Relaxed structures from a DFT study of these cases:
- RuO4 adsorbed on a full inhibitor layer of 1-octanethiol (bound by OctSH → C8H17S* + ½ H2; 5.7 per nm²) on bare Ru(0001)
- the reaction RuO4 → RuO3* + O* at a full inhibitor layer of 1-octanethiol (bound by OctSH → C8H17S* + ½ H2; 5.7 per nm²) on bare Ru(0001)
- the reaction RuO4 → RuO4* (between the inhibitors) at a full inhibitor layer of 1-octanethiol (bound by OctSH → C8H17S* + ½ H2; 5.7 per nm²) on bare Ru(0001)
- the reaction [C8H17S]* + RuO4 → [C8H17S]ORuO3* at a full inhibitor layer of 1-octanethiol (bound by OctSH → C8H17S* + ½ H2; 5.7 per nm²) on bare Ru(0001)
- RuO4 adsorbed on a full inhibitor layer of 1-octanethiol (bound by OctSH → C8H17S* + ½ H2; 5.7 per nm²), less one molecule per cell, on bare Ru(0001)
- the reaction RuO4 → RuO3* + O* at a full inhibitor layer of 1-octanethiol (bound by OctSH → C8H17S* + ½ H2; 5.7 per nm²), less one molecule per cell, on bare Ru(0001)

They can include metastable forms and reference structures, such as a clean host or a free molecule. Learned potentials proposed many of the starting structures, and made any amorphous part.

A slab (C72H153Ru100S9), relaxed in r2SCAN+rVV10 with the first 50 atoms held:
334
Lattice="13.485 0 0 -6.7425 11.6784 0 0 0 32.5" pbc="T T F"
Ru 0 1.557 6
Ru 2.697 1.557 6
Ru 5.394 1.557 6
Ru 8.091 1.557 6
Ru 10.788 1.557 6
Ru -1.349 3.893 6
Ru 1.348 3.893 6
Ru 4.045 3.893 6
Ru 6.742 3.893 6
Ru 9.439 3.893 6
Ru -2.697 6.229 6
Ru 0 6.229 6
Ru 2.697 6.229 6
Ru 5.394 6.229 6
Ru 8.091 6.229 6
Ru -4.046 8.564 6
Ru -1.349 8.564 6
Ru 1.348 8.564 6
Ru 4.045 8.564 6
Ru 6.742 8.564 6
Ru -5.394 10.9 6
Ru -2.697 10.9 6
Ru 0 10.9 6
Ru 2.697 10.9 6
Ru 5.394 10.9 6
Ru 1.348 0.779 8.126
Ru 4.045 0.779 8.126
Ru 6.742 0.779 8.126
Ru 9.439 0.779 8.126
Ru 12.136 0.779 8.126
Ru 0 3.114 8.126
Ru 2.697 3.114 8.126
Ru 5.394 3.114 8.126
Ru 8.091 3.114 8.126
Ru 10.788 3.114 8.126
Ru -1.349 5.45 8.126
Ru 1.348 5.45 8.126
Ru 4.045 5.45 8.126
Ru 6.742 5.45 8.126
Ru 9.439 5.45 8.126
Ru -2.697 7.786 8.126
Ru 0 7.786 8.126
Ru 2.697 7.786 8.126
Ru 5.394 7.786 8.126
Ru 8.091 7.786 8.126
Ru -4.046 10.121 8.126
Ru -1.349 10.121 8.126
Ru 1.348 10.121 8.126
Ru 4.045 10.121 8.126
Ru 6.742 10.121 8.126
Ru 0.003 1.538 10.248
Ru 2.699 1.559 10.234
Ru 5.395 1.551 10.244
Ru 8.089 1.56 10.233
Ru -1.354 3.898 10.237
Ru 4.05 3.905 10.227
Ru 9.44 3.889 10.225
Ru -2.689 6.228 10.236
Ru 0.007 6.236 10.224
Ru 2.688 6.238 10.241
Ru 8.098 6.23 10.239
Ru 4.041 8.57 10.241
Ru -5.396 10.891 10.246
Ru -0.013 10.901 10.234
Ru 5.394 10.898 10.233
Ru 10.789 1.554 10.256
Ru 1.355 3.906 10.253
Ru 6.76 3.894 10.253
Ru 5.394 6.241 10.256
Ru 1.338 8.545 10.281
Ru -4.046 8.575 10.266
Ru -1.334 8.558 10.289
Ru 6.745 8.563 10.264
Ru -2.707 10.898 10.255
Ru 2.703 10.901 10.264
Ru 1.392 0.805 12.316
Ru 4.081 0.769 12.314
Ru 6.753 0.8 12.297
Ru 9.447 0.764 12.323
Ru 12.13 0.809 12.309
Ru 0.004 3.09 12.292
Ru 5.383 3.131 12.291
Ru 8.113 3.122 12.316
Ru 10.802 3.118 12.31
Ru 2.705 3.15 12.289
Ru -1.347 5.445 12.287
Ru 1.405 5.444 12.324
Ru 4.079 5.418 12.294
Ru 6.726 5.475 12.316
Ru 9.455 5.454 12.273
Ru 8.101 7.733 12.337
Ru -2.715 7.758 12.33
Ru 2.746 7.793 12.328
Ru 5.411 7.797 12.326
Ru -1.333 10.139 12.305
Ru 1.346 10.14 12.299
Ru 4.061 10.149 12.324
Ru 6.775 10.135 12.323
Ru -4.062 10.111 12.353
Ru -0.021 7.824 12.594
S 2.719 1.7 14.037
S -0.014 5.994 14.026
S 8.004 1.593 14.07
S 12.073 2.334 14.121
S 5.464 4.656 14.13
S 3.973 8.673 14.085
S 9.381 6.804 14.161
S -0.166 9.533 14.175
S -5.469 10.432 14.273
H 8.202 5.056 15.327
H 4.084 6.252 15.311
H 9.958 4.836 15.417
H 10.782 0.896 15.53
H -1.977 8.679 15.512
H 2.482 9.813 15.548
H -1.895 10.442 15.542
H 12.513 0.503 15.596
H 6.489 0.612 15.637
C 11.784 1.317 15.645
H 6.399 2.383 15.623
H 3.598 4.575 15.619
C 4.452 5.257 15.57
C 9.147 5.557 15.553
H 6.961 8.71 15.633
C 7.082 1.529 15.675
C 2.04 1.89 15.736
H 1.522 2.854 15.715
H -1.192 4.905 15.744
H -4.753 8.625 15.685
C 3.139 8.955 15.715
C 7.877 9.299 15.73
C -1.302 9.529 15.65
H 1.302 1.09 15.838
C -0.618 5.837 15.756
H -1.317 6.668 15.887
H 2.513 8.072 15.872
H 3.851 2.581 16.691
H 1.077 4.925 16.717
H 4.713 10.053 16.693
H 3.591 0.848 16.795
C 3.078 1.817 16.837
H 8.647 2.443 16.834
C 5.277 5.258 16.842
C 0.44 5.809 16.838
H 6.057 6.027 16.765
H 1.102 6.679 16.754
H 8.629 0.685 16.898
C 7.982 1.572 16.89
C 11.934 2.154 16.899
H -0.566 2.637 16.899
H 11.191 2.962 16.886
H 5.8 4.299 16.94
C 9.163 6.213 16.917
C 4.087 9.171 16.876
C -0.528 9.494 16.949
H -3.434 6.855 17
H 8.298 6.875 17.008
H 4.769 8.316 16.963
H 0.07 8.578 17.002
C -5.569 10.147 16.989
H 0.191 10.323 16.966
H -4.669 10.775 16.959
H 7.063 10.837 16.997
H 9.974 4.506 17.974
H 3.875 6.438 17.991
H 12.473 0.485 18.145
H 3.661 4.707 18.147
H 8.225 4.658 18.098
C 9.16 5.233 18.092
C 4.426 5.493 18.085
H 2.697 10.257 18.115
H -2.031 10.506 18.121
H 6.433 0.801 18.178
H 10.77 0.901 18.215
C 11.778 1.333 18.174
C 7.161 1.625 18.176
C 2.397 1.996 18.19
H 6.564 2.546 18.184
H 1.894 2.972 18.209
C -0.247 5.795 18.2
H 2.565 8.518 18.247
H -2.151 8.757 18.169
C 3.294 9.337 18.17
C -1.431 9.587 18.174
H 1.598 1.249 18.285
H -0.915 4.926 18.254
H -0.899 6.676 18.272
H -4.703 8.653 18.267
H 7.028 8.706 18.329
C 7.927 9.336 18.279
H 4.106 2.652 19.339
H 5.968 6.323 19.347
H 3.839 0.92 19.378
C 8.001 1.556 19.443
C 3.319 1.888 19.396
C 12.038 2.149 19.433
H 8.754 2.355 19.43
H -0.423 2.546 19.403
H 11.375 3.025 19.44
H 5.831 4.578 19.435
H 1.32 4.883 19.371
C 5.239 5.501 19.375
C 0.687 5.778 19.401
C 9.328 5.979 19.413
H -3.216 6.548 19.37
H 1.373 6.634 19.354
C 4.139 9.355 19.436
H 4.856 10.184 19.396
H 8.562 0.611 19.454
H 8.533 6.727 19.502
H 4.738 8.436 19.485
H -0.01 8.665 19.5
C -0.636 9.567 19.473
C -5.471 10.203 19.528
H 0.064 10.413 19.482
H -4.535 10.778 19.5
H -6.282 10.943 19.521
H 10.013 4.273 20.549
H 3.628 4.81 20.612
C 4.368 5.621 20.618
H 3.786 6.551 20.569
H 12.472 0.462 20.692
H 6.393 0.88 20.705
H 1.767 1.264 20.743
C 11.839 1.358 20.718
C 7.167 1.661 20.713
C 2.551 2.031 20.704
H 6.624 2.616 20.714
H 2.023 2.995 20.705
H -0.783 4.956 20.731
C 9.335 5.127 20.677
C -0.095 5.812 20.706
H -0.731 6.708 20.712
H 2.536 8.667 20.693
H -2.2 8.765 20.716
C 3.285 9.472 20.691
C -1.502 9.614 20.723
H 2.71 10.408 20.651
H -2.128 10.517 20.703
H 10.804 0.995 20.765
H 8.336 4.704 20.845
H -4.729 8.649 20.803
H 7.012 8.831 20.847
C 7.954 9.396 20.817
H -2.675 6.287 21.695
H 3.959 0.979 21.949
H 4.181 2.716 21.937
H 1.416 4.919 21.948
C 5.141 5.576 21.928
C 9.788 5.943 21.886
H 1.441 6.669 21.947
H 8.55 0.599 21.97
C 7.989 1.543 21.989
C 3.412 1.932 21.954
C 12.155 2.154 21.977
H 8.745 2.341 22.011
H -0.28 2.477 21.951
H 11.558 3.075 21.982
H 5.718 4.643 21.974
C 0.765 5.803 21.959
H 5.883 6.387 21.954
H 9.172 6.848 21.952
H 4.639 8.483 22.041
H -0.054 8.692 22.02
C 4.073 9.423 21.992
C -0.687 9.589 22.009
H 4.821 10.226 21.999
H 0.007 10.44 22.017
C -5.403 10.236 22.079
H -4.429 10.744 22.08
H -6.159 11.033 22.065
H 10.178 4.227 23.132
H 7.682 4.541 23.105
H 3.51 4.839 23.104
C 4.228 5.666 23.144
H 3.628 6.58 23.072
H 12.473 0.443 23.228
H 6.4 0.805 23.235
H 1.84 1.25 23.248
C 2.598 2.042 23.236
H 2.041 2.987 23.226
H -0.717 4.936 23.244
C 9.736 5.225 23.231
C -0.054 5.808 23.243
H -0.713 6.686 23.245
H 2.434 8.746 23.206
C 3.184 9.546 23.222
H 2.618 10.483 23.158
H 10.84 1.071 23.287
C 11.894 1.373 23.258
C 7.152 1.603 23.26
H 6.585 2.542 23.277
H -2.228 8.763 23.258
C -1.541 9.619 23.269
H -2.177 10.513 23.252
H -4.805 8.623 23.364
H 6.954 8.929 23.356
C 7.932 9.425 23.36
C 8.323 5.111 23.779
H 7.879 6.103 23.889
H -3.124 5.763 23.952
H 4.001 1.017 24.534
C 7.994 1.485 24.522
C 3.449 1.961 24.495
C -1.241 2.149 24.52
H -0.187 2.443 24.518
H 4.184 2.769 24.523
H 1.434 4.916 24.547
C 4.957 5.641 24.478
C 0.8 5.805 24.503
H 1.461 6.676 24.535
C 3.96 9.502 24.531
C -0.709 9.601 24.544
H 8.514 0.524 24.56
H 8.756 2.268 24.556
H 11.649 3.063 24.601
H 5.547 4.728 24.592
H 5.647 6.483 24.567
H 4.499 8.557 24.634
H -0.079 8.709 24.586
C -5.403 10.265 24.621
H 4.697 10.308 24.576
H -0.048 10.471 24.589
H -6.143 11.069 24.648
H -4.415 10.73 24.666
H 8.296 4.622 24.755
H 4.256 5.693 25.314
H 7.385 1.57 25.425
H 12.064 1.556 25.419
H 2.841 2.029 25.399
H 0.185 5.82 25.406
H -1.335 9.611 25.439
H 3.3 9.603 25.395
H -5.532 9.666 25.524

A slab (C72H153O4Ru101S9), relaxed in r2SCAN+rVV10 with the first 50 atoms held:
339
Lattice="13.485 0 0 -6.7425 11.6784 0 0 0 35" pbc="T T F"
Ru 0 1.557 6
Ru 2.697 1.557 6
Ru 5.394 1.557 6
Ru 8.091 1.557 6
Ru 10.788 1.557 6
Ru -1.349 3.893 6
Ru 1.348 3.893 6
Ru 4.045 3.893 6
Ru 6.742 3.893 6
Ru 9.439 3.893 6
Ru -2.697 6.229 6
Ru 0 6.229 6
Ru 2.697 6.229 6
Ru 5.394 6.229 6
Ru 8.091 6.229 6
Ru -4.046 8.564 6
Ru -1.349 8.564 6
Ru 1.348 8.564 6
Ru 4.045 8.564 6
Ru 6.742 8.564 6
Ru -5.394 10.9 6
Ru -2.697 10.9 6
Ru 0 10.9 6
Ru 2.697 10.9 6
Ru 5.394 10.9 6
Ru 1.348 0.779 8.126
Ru 4.045 0.779 8.126
Ru 6.742 0.779 8.126
Ru 9.439 0.779 8.126
Ru 12.136 0.779 8.126
Ru 0 3.114 8.126
Ru 2.697 3.114 8.126
Ru 5.394 3.114 8.126
Ru 8.091 3.114 8.126
Ru 10.788 3.114 8.126
Ru -1.349 5.45 8.126
Ru 1.348 5.45 8.126
Ru 4.045 5.45 8.126
Ru 6.742 5.45 8.126
Ru 9.439 5.45 8.126
Ru -2.697 7.786 8.126
Ru 0 7.786 8.126
Ru 2.697 7.786 8.126
Ru 5.394 7.786 8.126
Ru 8.091 7.786 8.126
Ru -4.046 10.121 8.126
Ru -1.349 10.121 8.126
Ru 1.348 10.121 8.126
Ru 4.045 10.121 8.126
Ru 6.742 10.121 8.126
Ru -0.003 1.532 10.239
Ru 5.396 1.548 10.24
Ru 2.704 1.558 10.234
Ru 8.091 1.553 10.235
Ru 1.363 3.896 10.241
Ru 4.05 3.905 10.244
Ru 6.742 3.89 10.242
Ru 9.447 3.892 10.216
Ru -2.673 6.229 10.24
Ru 0.001 6.229 10.245
Ru 2.701 6.234 10.223
Ru 5.384 6.19 10.235
Ru 8.092 6.225 10.224
Ru 4.026 8.588 10.239
Ru 6.775 8.593 10.235
Ru -5.403 10.879 10.249
Ru -2.693 10.905 10.245
Ru -0.005 10.893 10.237
Ru 10.786 1.541 10.256
Ru -1.342 3.924 10.264
Ru -1.327 8.55 10.307
Ru -4.036 8.566 10.256
Ru 1.333 8.554 10.291
Ru 2.709 10.892 10.266
Ru 5.405 10.876 10.252
Ru 9.449 5.435 12.243
Ru 5.423 7.772 12.172
Ru 1.378 0.789 12.285
Ru 4.076 0.765 12.319
Ru 6.745 0.815 12.304
Ru 9.443 0.794 12.314
Ru 12.149 0.826 12.298
Ru 0.013 3.076 12.298
Ru 2.691 3.124 12.303
Ru 5.382 3.135 12.299
Ru 8.092 3.146 12.283
Ru 10.811 3.085 12.305
Ru 1.397 5.414 12.279
Ru 6.798 5.487 12.304
Ru 2.77 7.737 12.299
Ru 8.082 7.748 12.293
Ru -2.73 7.79 12.328
Ru -4.044 10.083 12.32
Ru -1.335 10.142 12.318
Ru 1.409 10.122 12.319
Ru -1.371 5.437 12.523
Ru 4.059 5.463 12.496
Ru 4.082 10.104 12.485
Ru 6.775 10.101 12.532
Ru -0.009 7.885 12.621
O 6.782 6.976 13.815
O 3.8 6.967 13.932
O 5.391 9.281 13.878
S 2.652 1.595 14.043
S 7.893 1.759 14.095
S 12.088 2.303 14.126
S 0.257 6.029 14.052
S -3.012 6.096 14.16
S 5.221 4.404 14.265
S 2.649 10.526 14.272
S -0.533 9.485 14.355
S -5.184 10.251 14.354
Ru 5.324 7.647 14.959
H 9.774 4.112 15.323
H 8.512 5.364 15.32
H 7.498 8.172 15.378
H 3.011 8.366 15.36
H -2.69 9.596 15.394
C 9.571 5.17 15.517
H 3.426 5.277 15.538
H 12.426 0.439 15.604
H 10.738 0.963 15.561
H 6.043 1.847 15.6
H 3.381 3.509 15.583
H 1.139 0.8 15.696
C 11.769 1.311 15.664
C 1.937 1.542 15.748
C 7.098 2.099 15.732
C 4.028 4.376 15.684
H 0.881 4.468 15.669
C 0.147 5.275 15.73
H -1.94 8.014 15.691
H -4.302 8.47 15.712
C 8.205 8.951 15.661
C -1.765 9.092 15.675
C 2.598 9.329 15.666
H -0.849 4.831 15.778
H 1.524 9.182 15.819
H 1.496 2.532 15.888
H 7.185 3.177 15.893
H 7.69 0.234 16.616
O 5.274 7.511 16.644
H 3.28 0.181 16.721
C 7.745 1.304 16.848
H 3.797 1.855 16.803
H 1.435 6.617 16.808
H 4.345 9.916 16.789
C 2.917 1.207 16.851
H 8.811 1.559 16.906
C 11.999 2.125 16.921
H -0.466 2.521 16.926
H 11.33 2.995 16.926
H 5.673 5.067 16.862
C 9.991 5.622 16.896
C 0.433 6.185 16.902
H -0.273 7.02 16.92
C 3.257 9.893 16.913
H 6.849 10.108 16.855
C 4.785 4.443 17.004
H -2.417 5.475 17.029
H -3.672 6.697 16.997
C -1.211 9.603 16.998
C 7.829 9.625 16.969
H -1.201 10.7 16.994
H -0.163 9.295 17.095
H 2.933 10.929 17.059
H -4.94 10.43 17.168
H 5.136 3.452 17.306
H 3.435 5.94 17.659
H 9.384 3.802 17.891
H 8.168 5.071 17.911
C 9.246 4.886 18.006
H 3.156 8.031 17.984
H 12.393 0.391 18.138
H 6.027 1.267 18.147
H 0.938 4.474 18.101
C 3.938 5.078 18.103
H 6.949 7.998 18.074
C 2.889 9.08 18.15
H 1.337 0.73 18.238
H 10.738 0.948 18.211
C 11.776 1.298 18.182
C 2.225 1.376 18.201
C 7.078 1.584 18.193
C 0.316 5.373 18.191
H -2.033 7.991 18.159
H 8.701 8.085 18.205
C 7.788 8.691 18.176
C -1.978 9.087 18.21
H -3.015 9.442 18.178
H 1.849 2.405 18.275
H -0.713 5.006 18.29
H 1.798 9.109 18.283
H 7.062 2.667 18.373
H 3.148 4.384 18.417
H 5.795 5.623 19.081
H 1.048 11.493 19.205
H 3.485 0.059 19.344
C 4.729 5.548 19.334
C 7.759 0.9 19.371
C 3.106 1.088 19.405
H 8.805 1.232 19.422
H 3.986 1.743 19.381
H -0.346 2.392 19.438
H -2.668 5.209 19.439
C 9.725 5.319 19.385
H 1.773 6.38 19.408
H 4.642 9.382 19.358
C 3.563 9.578 19.423
H 6.84 10.18 19.414
C 12.092 2.065 19.459
H 11.49 2.984 19.49
C 0.71 6.117 19.457
H 9.529 6.39 19.514
H 0.164 7.066 19.519
H -0.268 9.242 19.505
C -1.339 9.484 19.534
C 7.679 9.473 19.479
H 3.452 10.666 19.493
H 4.423 6.57 19.584
H -4.906 10.091 19.603
H -1.393 10.572 19.663
H 9.33 3.479 20.435
H 5.019 3.697 20.421
C 9.093 4.548 20.534
H 7.999 4.624 20.47
H 0.893 4.292 20.577
C 4.551 4.679 20.574
H -1.895 7.701 20.6
H 3.081 7.852 20.623
H 12.403 0.311 20.666
H 1.464 0.648 20.724
H 6.037 0.838 20.66
C 7.072 1.2 20.697
C 2.361 1.283 20.718
C 11.836 1.251 20.719
H 3.48 4.483 20.721
C 0.44 5.285 20.704
H 8.259 7.798 20.698
H 6.532 8.085 20.661
C 7.504 8.595 20.709
C -1.972 8.79 20.733
C 2.996 8.943 20.686
H 1.917 9.151 20.736
H 10.779 0.956 20.751
H 1.999 2.319 20.772
H 7.006 2.289 20.829
H -0.64 5.104 20.791
H -3.047 9.012 20.762
H 6.183 5.509 21.724
C 5.105 5.329 21.835
H 1.112 11.189 21.783
C 7.772 0.598 21.907
C 3.2 0.984 21.95
H -2.827 5.04 21.928
C 9.56 5.05 21.894
H 2.047 6.007 21.934
H 4.65 6.323 21.948
H 4.732 9.195 21.932
H -3.168 11.631 21.89
H 8.802 0.977 21.954
H 4.086 1.631 21.955
C 12.194 1.983 22.003
H -0.228 2.252 21.986
H 11.644 2.933 22.048
C 0.956 5.902 21.994
H 9.271 6.102 22.009
H -0.253 9.009 22.007
C 3.659 9.423 21.969
C 7.62 9.369 22.014
H 6.887 10.188 22.022
H 3.584 10.516 22.033
H 0.563 6.921 22.104
C -1.337 9.178 22.06
H -4.879 9.853 22.06
H -1.46 10.255 22.224
H 9.365 3.208 22.986
H 5.351 3.546 23.011
H 7.922 4.202 22.995
H 0.954 4.053 23.079
C 9.016 4.246 23.066
C 4.85 4.518 23.098
H -1.744 7.339 23.095
H 12.433 0.214 23.198
H 1.548 0.52 23.244
H 6.045 0.503 23.179
C 7.062 0.908 23.218
H 3.777 4.295 23.169
C 0.595 5.079 23.223
H 3.125 7.711 23.156
H 8.126 7.662 23.213
H 6.425 8.061 23.23
C -1.905 8.414 23.249
C 3.051 8.803 23.221
H 1.976 9.023 23.239
H 10.832 0.909 23.268
C 2.434 1.167 23.253
C 11.897 1.169 23.256
H 6.951 1.994 23.315
H 2.059 2.196 23.303
H -0.497 5 23.296
C 7.427 8.506 23.252
H -2.993 8.552 23.28
H 6.383 5.449 24.32
C 7.786 0.361 24.439
C 9.422 4.828 24.413
C 5.313 5.23 24.362
H 1.171 10.956 24.367
H 8.781 0.804 24.535
C 3.277 0.873 24.484
H 4.136 1.547 24.541
C 12.264 1.89 24.544
H 10.51 4.902 24.494
C 1.161 5.641 24.519
H 2.253 5.673 24.489
H 9.02 5.837 24.54
H 4.792 6.185 24.484
H 4.757 9.012 24.541
C 3.699 9.283 24.511
C 7.629 9.278 24.548
H -3.078 11.529 24.454
H -0.155 2.131 24.568
H 11.712 2.829 24.636
H -0.204 8.716 24.556
C -1.289 8.846 24.572
H -4.837 9.67 24.614
H 6.948 10.132 24.608
H 3.637 10.371 24.6
H 0.807 6.66 24.692
H -1.483 9.903 24.769
H 9.065 4.218 25.245
H 5.127 4.633 25.256
H 7.238 0.57 25.36
H 2.701 0.982 25.405
H 12.038 1.284 25.424
H 0.869 5.035 25.38
H -1.682 8.269 25.411
H 7.455 8.652 25.426
H 3.219 8.847 25.39
